Computed values

Crystal	Symmetry	Functional	Result
Sc4CS3	Cmmm, No. 65	HSE06	calculated bandgap 0.0 eV
Tl2ScPaSe4	P2/m, No. 10	r2SCAN+rVV10	μ_0M 0.10 T; Fermi-level spin polarization 86 %
Na2PbRhF8	P2/m, No. 10	r2SCAN	minimum rhodium–fluorine bond distance d_min 1.89 Å; minimum lead–fluorine bond distance d_min 2.23 Å; minimum sodium–fluorine bond distance d_min 2.30 Å
Ra2CuO2Cl	R-3m	r2SCAN+rVV10	formation energy per atom -2.3 eV per atom